We ran rigid-ion Morse (force field) on the antifluorite lithia(111) surface (13.4 Å thick film) and found that its surface energy is 0.65 J/m².

We ran r2SCAN+rVV10 on the ordered NiSi₀.₅Ge₀.₅(110) surface (Pmc2₁) (8.7 Å thick film) (remark: doubtful: it includes the strain energy of another functional's geometry) and found that its surface energy is 1.73 J/m².

Measurements on Ni (Fm-3m) find a mean surface energy of 1.9 J/m² (at high temperature, weighted wire creep). When the hexagonal close-packed nickel(101̄0) surface (8.5 Å thick film) is calculated with PET-OMat-S (machine-learned potential), the surface energy is 2.05 J/m².

When the ZnAgCa(001) surface (C2/m) (15.9 Å thick film) is calculated with PET-OMat-S (machine-learned potential), the surface energy is 0.52 J/m².